When CrMn2Ga [Fm-3m] (-1.2% (001) biaxial strain) is calculated with DFT-PBEsol (remark: doubtful; without LO-TO splitting), the highest phonon wavenumber at q = 0 (without LO–TO splitting) is 289 cm^-1.
When Au3Ag4 [Immm] (+1.2% uniaxial strain along [010]) is calculated with EAM (force field) (remark: without LO-TO splitting), the highest phonon wavenumber at q = 0 (without LO–TO splitting) is 164 cm^-1.
When ZnScAlSSe3 [P1] is calculated with DFT (r2SCAN) (remark: without LO-TO splitting), the highest phonon wavenumber at q = 0 (without LO–TO splitting) is 412 cm^-1.
We ran hybrid DFT (HSE06) on Ti2Zn [P-62m] (remark: doubtful: it relaxed to a cell whose proportions differ from the given one's by over 8%; without LO-TO splitting) and found that its highest phonon wavenumber at q = 0 (without LO–TO splitting) is 327 cm^-1.